DFT results

## scission of surface-bound Rh(CH<sub>2</sub>CHCH<sub>2</sub>)(CH<sub>2</sub>CHCH) into surface-bound Rh(CH<sub>2</sub>CHCH<sub>2</sub>) and CH<sub>2</sub>CHCH on Rh(100)
rev-vdW-DF2 results
Rh-C distance in the transition state (breaking bond): 2.51 Å
magnitude of the transition state's imaginary frequency (rigid slab): 128 cm-1
net Bader charge on the adsorbate in the transition state: -0.33 e
zero-point correction to the forward barrier: 0.03 eV